Simulation summary

tetragonal AlCuMg2Se4 (I-42m, no. 121), -3% biaxial strain in the (100) plane by r²SCAN+D4+SOC → volume 23.1 Å³ per atom